Within DFT (PBEsol), rocksalt calcium sulphide [Fm$\bar{3}$m] (uniaxial strain ∥ [001]: -1%) is found to have a density of 2.702 g cm⁻³, an average distance from each atom to its closest neighbor of 2.788 Å, a minimum first-shell distance around Ca of 2.788 Å, a d$_{max}$ from Ca to its first coordination shell of 2.820 Å and a ⟨ε$_⊥$⟩ of 0.145 %. Experimentally, unstrained CaS (oldhamite, cubic, Fm-3m) has a density of 2.59 g/cm³.
AlB2-type yttrium diboride was studied in DFT (PBEsol), where its density equals 5.171 g cm⁻³, its average distance from each atom to its closest neighbor equals 2.156 Å, its unit-cell parameter a equals 3.275 Å, its cell parameter along the c axis equals 3.822 Å and its average distance from the Y site to its 12 nearest neighbors equals 2.688 Å. In the lab, YB2 (P6/mmm) shows a density of 5.07 g/cm³ (AlB2 type, X-ray density) and a = 3.298, c = 3.843 Å (hexagonal).
BAl2AsSb2 [I-4m2] was studied in DFT (PBEsol), where its density equals 4.563 g cm⁻³, its average distance from each atom to its closest neighbor equals 2.406 Å, its unit-cell parameter a equals 4.001 Å, its cell parameter along the c axis equals 17.43 Å and its average distance from the B site to its 4 nearest neighbors equals 2.357 Å.
Within DFT (PBEsol), TaTiAl$_6$ [Cmmm] is found to have a density of 5.201 g cm⁻³, an average distance from each atom to its closest neighbor of 2.696 Å, a unit-cell parameter a of 5.403 Å, a unit-cell edge length b of 8.547 Å, a cell parameter along the c axis of 5.402 Å and a mean separation ⟨d⟩ between titanium and its 12 closest neighbors of 2.809 Å.